{"formula": "Sr2ZrGeO6", "sg": "R-3", "xc": "HSE06", "calculated band gap E_g [eV]": 6.06}
{"formula": "HfZr2P (100) surface", "sg": "P4_2/n", "xc": "r2SCAN", "workfunction [eV]": 3.39}